{"formula": "hydroxylated wz-ZnO(0001) (5.6 μ-OH nm⁻²)", "case": "Si atom (in ClH2Si; bonded to 2 H and Cl, and to O of the surface) of reacted SiH2Cl2 (split into ClH2Si (on O) and Cl (on Zn)), surface coverage 0.92 nm⁻²", "xc": "r²SCAN+rVV10", "remark": "the slab has an unscreened polarization field; other products may be lower", "smallest bond length d(Si–H) [angstrom]": 1.48, "length of the longest silicon–hydrogen bond [angstrom]": 1.50, "interatomic distance between bonded Si and Cl atoms [angstrom]": 2.10, "interatomic distance of the Si-O bond (adsorbate to substrate) [angstrom]": 1.59, "height along the surface normal, measured from the adsorbate-free slab's topmost heavy atom [angstrom]": 1.7}
{"formula": "Si0.5Ge0.5(100), with OH on each dimer's Si and H on its Ge, on alternate sides of the row", "case": "Si atom (in H2ISi; bonded to 2 H and I, and to Ge of the surface) of reacted SiH2I2 (split into H2ISi (on Ge) and I (on Si)), coverage 0.82 per nm²", "xc": "r²SCAN+rVV10", "remark": "one random arrangement of the alloy; other products may be lower", "smallest bond length d(Si–H) [angstrom]": 1.47, "length of the longest silicon–hydrogen bond [angstrom]": 1.49, "interatomic distance between bonded Si and I atoms [angstrom]": 2.48, "interatomic distance of the Si-Ge bond (adsorbate to substrate) [angstrom]": 2.38, "height along the surface normal, measured from the adsorbate-free slab's topmost heavy atom [angstrom]": 0.8}